Computed values

When Ga3CaSr (Cmcm) is calculated with DFT (r2SCAN), the energy width ΔE of the hyperbolic window is 0.00 eV and the avg. Im ε_inter for λ from 800 to 2500 nm is 20.
We ran DFT (r2SCAN) on In3Au5Ba2 (P-4m2) and found that its energy width ΔE of the hyperbolic window is 0.00 eV and its avg. Im ε_inter for λ from 800 to 2500 nm is 33.
We ran DFT (r2SCAN) on Ti6MnGe2 (P-62m) and found that its energy width ΔE of the hyperbolic window is 0.00 eV and its avg. Im ε_inter for λ from 800 to 2500 nm is 41.
We ran DFT (r2SCAN) on Mg4La3Ba (Pmmm) and found that its energy width ΔE of the hyperbolic window is 0.00 eV and its avg. Im ε_inter for λ from 800 to 2500 nm is 30.
When Mo6W3V2Ta (Cmmm) is calculated with DFT (r2SCAN), the energy width ΔE of the hyperbolic window is 0.00 eV and the avg. Im ε_inter for λ from 800 to 2500 nm is 41.
We ran DFT (r2SCAN) on InAg2Ca3 (Cmmm) and found that its energy width ΔE of the hyperbolic window is 0.00 eV and its avg. Im ε_inter for λ from 800 to 2500 nm is 39.
When Au3Ba2Sb (Fmmm) is calculated with DFT (r2SCAN), the energy width ΔE of the hyperbolic window is 0.05 eV and the avg. Im ε_inter for λ from 800 to 2500 nm is 18.
We ran DFT (r2SCAN) on Zr3Mn2In3 (P-62m) and found that its energy width ΔE of the hyperbolic window is 0.00 eV and its avg. Im ε_inter for λ from 800 to 2500 nm is 37.
We ran DFT (r2SCAN) on Ga5Pd2Mg4 (P2/m) and found that its energy width ΔE of the hyperbolic window is 0.00 eV and its avg. Im ε_inter for λ from 800 to 2500 nm is 72.
When YMgAu2Al2 (P-3m1) is calculated with DFT (r2SCAN), the energy width ΔE of the hyperbolic window is 0.00 eV and the avg. Im ε_inter for λ from 800 to 2500 nm is 29.
When Zn10MgLa (Pmmm) is calculated with DFT (r2SCAN), the energy width ΔE of the hyperbolic window is 0.00 eV and the avg. Im ε_inter for λ from 800 to 2500 nm is 46.
When Au2Mg3Y2 (C2/m) is calculated with DFT (r2SCAN), the energy width ΔE of the hyperbolic window is 0.00 eV and the avg. Im ε_inter for λ from 800 to 2500 nm is 42.
We ran DFT (r2SCAN) on Ga4IrRhSr2 (Amm2) and found that its energy width ΔE of the hyperbolic window is 0.00 eV and its avg. Im ε_inter for λ from 800 to 2500 nm is 30.
We ran DFT (r2SCAN) on LaSi3 (P63/mmc) and found that its energy width ΔE of the hyperbolic window is 0.00 eV and its avg. Im ε_inter for λ from 800 to 2500 nm is 28.
We ran DFT (r2SCAN) on NiCoYGe2 (I-4m2) and found that its energy width ΔE of the hyperbolic window is 0.00 eV and its avg. Im ε_inter for λ from 800 to 2500 nm is 20.
When Sn2RhNi (Pmc21) is calculated with DFT (r2SCAN), the energy width ΔE of the hyperbolic window is 0.00 eV and the avg. Im ε_inter for λ from 800 to 2500 nm is 34.
We ran DFT (r2SCAN) on Ag3NiY2 (Pmm2) and found that its energy width ΔE of the hyperbolic window is 0.00 eV and its avg. Im ε_inter for λ from 800 to 2500 nm is 37.
We ran DFT (r2SCAN) on Cu3Ta2Ge (P63/mmc) and found that its energy width ΔE of the hyperbolic window is 0.00 eV and its avg. Im ε_inter for λ from 800 to 2500 nm is 40.
We ran DFT (r2SCAN) on Pt2BaSb2 (P21/m) and found that its energy width ΔE of the hyperbolic window is 0.00 eV and its avg. Im ε_inter for λ from 800 to 2500 nm is 26.
When Co8Sc (I4/mmm) is calculated with DFT (r2SCAN), the energy width ΔE of the hyperbolic window is 0.00 eV and the avg. Im ε_inter for λ from 800 to 2500 nm is 56.
We ran DFT (r2SCAN) on PuOs2 (P63/mmc) and found that its energy width ΔE of the hyperbolic window is 0.00 eV and its avg. Im ε_inter for λ from 800 to 2500 nm is 62.
We ran DFT (r2SCAN) on Ni2Mn (Cmcm) and found that its energy width ΔE of the hyperbolic window is 0.00 eV and its avg. Im ε_inter for λ from 800 to 2500 nm is 26.
We ran DFT (r2SCAN) on Sn4Pt3RhSr2 (P-4m2) and found that its energy width ΔE of the hyperbolic window is 0.00 eV and its avg. Im ε_inter for λ from 800 to 2500 nm is 37.
When Y2Au3Sn (Pmm2) is calculated with DFT (r2SCAN), the energy width ΔE of the hyperbolic window is 0.00 eV and the avg. Im ε_inter for λ from 800 to 2500 nm is 27.
When Ga2PdNiSr (I-4m2) is calculated with DFT (r2SCAN), the energy width ΔE of the hyperbolic window is 0.00 eV and the avg. Im ε_inter for λ from 800 to 2500 nm is 22.
When β-antimony telluride is calculated with r2SCAN+rVV10, the energy width ΔE of the hyperbolic window is 0.77 eV and the avg. Im ε_inter for λ from 800 to 2500 nm is 48.
We ran DFT (r2SCAN) on In9Ag3Sr (C2/m) and found that its energy width ΔE of the hyperbolic window is 0.00 eV and its avg. Im ε_inter for λ from 800 to 2500 nm is 72.
When Ga3Pt5Ba (Cmcm) is calculated with DFT (r2SCAN), the energy width ΔE of the hyperbolic window is 0.00 eV and the avg. Im ε_inter for λ from 800 to 2500 nm is 42.
We ran DFT (r2SCAN) on Pd8Si2S (C2/m) and found that its energy width ΔE of the hyperbolic window is 0.00 eV and its avg. Im ε_inter for λ from 800 to 2500 nm is 32.
When ScNi8P2 (C2/m) is calculated with DFT (r2SCAN), the energy width ΔE of the hyperbolic window is 0.00 eV and the avg. Im ε_inter for λ from 800 to 2500 nm is 50.
We ran DFT (r2SCAN) on Pd3MgBa2As4 (P-4m2) and found that its energy width ΔE of the hyperbolic window is 0.00 eV and its avg. Im ε_inter for λ from 800 to 2500 nm is 26.
When Ca5PdPt2 (I4/mcm) is calculated with DFT (r2SCAN), the energy width ΔE of the hyperbolic window is 0.00 eV and the avg. Im ε_inter for λ from 800 to 2500 nm is 30.